Computed values

compound  system  method  remark  H···acceptor distance of the hydrogen bond accepted from O [Å]  vertical offset Δz from the highest non-H atom of the pre-adsorption surface [Å]
hydroxylated α-Al2O3(0001) termination with 15.3 μ-OH/nm²  Cl atom (in Cl3Zr; bonded to Zr; accepting an H bond from O; Cl-Zr 2.46 Å) of the adsorbed product of the step O-H* + ZrCl4 → O-ZrCl3* + HCl, coverage = 0.73/nm2  r2SCAN+rVV10  the product may have lower forms  2.32  2.7